compound  space group  method  optical absorption per unit volume of a small spherical particle in water between 400 and 700 nm [μm²/μm³]  optical absorption per unit volume of a small spherical particle in water between 700 and 1350 nm [μm²/μm³]
ZnFe₂V  No. 123  r2SCAN  11  3.0